Computed values

1. pristine Ru(0001), (cyclopentadienyl)tris(dimethylamido)hafnium adsorbed on a full inhibitor layer of (dimethylamino)trimethylsilane (bound by SiMe3(NMe2) → SiC5H14N* + ½ H2; 1.9 per nm²), less one molecule per cell,, supercell area of 1.57 nm²: r2SCAN+rVV10 (remark: not checked against measurements) adsorption energy for molecular (undissociated) adsorption, negative if favourable -2.29 eV
2. SiOCH, modeled as methylated amorphous SiO<sub>2</sub> with 2.8 Si-CH<sub>3</sub> and 1.4 OH per nm², bis(cyclopentadienyl)cobalt adsorbed, supercell area of 1.45 nm²: rev-vdW-DF2//r2SCAN+rVV10 (remark: not checked against measurements; one patch of a glass that a learned potential made; the slab may have a lower form) adsorption energy for molecular (undissociated) adsorption, negative if favourable -0.60 eV
3. amorphous Si3N4 with 4.3 NH2 and 4.3 NH per nm², tricarbonyl(2,3-dimethylbutadiene)ruthenium adsorbed on a full inhibitor layer of acetylacetone (enol) (bound by Hacac + NH2* → C5H7O2* + NH3; 3.4 per nm²), less one molecule per cell,, 1.16 nm² cell: ωB97M-V//r2SCAN+rVV10 (remark: not checked against measurements; one patch of a glass that a learned potential made; the slab has a lower form) adsorption energy for molecular (undissociated) adsorption, negative if favourable -0.86 eV
4. pristine W(110), MoCl5 adsorbed on a full inhibitor layer of 1-hexene (bound by BuCHCH2 → C6H11* + ½ H2; 3.4 per nm²), less one molecule per cell,, supercell area of 1.48 nm²: rev-vdW-DF2//r2SCAN+rVV10 (remark: not checked against measurements) adsorption energy for molecular (undissociated) adsorption, negative if favourable -2.39 eV